DFT results

Crystal  Symmetry  Case  Theory  Result
CsMgF3  Pm-3m  holes  HSE06 + SOC  600 K Seebeck coefficient when doped to 1e+18 carriers per cubic centimeter 816 μV/K; 600 K Seebeck coefficient when doped to 1e+19 carriers per cubic centimeter 618 μV/K; 600 K Seebeck coefficient when doped to 1e+20 carriers per cubic centimeter 421 μV/K; 600 K Seebeck coefficient when doped to 1e+21 carriers per cubic centimeter 231 μV/K
LaAg2BiS4  P2/m  electrons  HSE06 + SOC  600 K Seebeck coefficient when doped to 1e+18 carriers per cubic centimeter -560 μV/K; 600 K Seebeck coefficient when doped to 1e+19 carriers per cubic centimeter -364 μV/K; 600 K Seebeck coefficient when doped to 1e+20 carriers per cubic centimeter -182 μV/K; 600 K Seebeck coefficient when doped to 1e+21 carriers per cubic centimeter -47 μV/K
CuInSeS  I212121  n-type carriers  HSE06 + SOC  600 K Seebeck coefficient when doped to 1e+18 carriers per cubic centimeter -314 μV/K; 600 K Seebeck coefficient when doped to 1e+19 carriers per cubic centimeter -141 μV/K; 600 K Seebeck coefficient when doped to 1e+20 carriers per cubic centimeter -46 μV/K
CuIn4SbS8  R3m  electrons  HSE06 + SOC  600 K Seebeck coefficient when doped to 1e+18 carriers per cubic centimeter -209 μV/K; 600 K Seebeck coefficient when doped to 1e+19 carriers per cubic centimeter -179 μV/K; 600 K Seebeck coefficient when doped to 1e+20 carriers per cubic centimeter -57 μV/K